First-principles data

With rev-vdW-DF2, we obtain for Al(C₂H₅)₃(ads) on IrAl(110) with Al/Ir termination (remark: a bond is so stretched that an adsorbate may be little more than its pieces; some starts fell apart, so it may be short-lived) a smallest bond length between Al of the adsorbate and Ir of the surface of 2.51 Å, a nearest-neighbor distance from adsorbate Al to surface Al of 2.91 Å, a smallest bond length between C of the adsorbate and Ir of the surface of 2.21 Å, a longest C–C bond in the adsorbed species of 1.54 Å and a longest aluminum-carbon bond length in the adsorbate of 2.03 Å.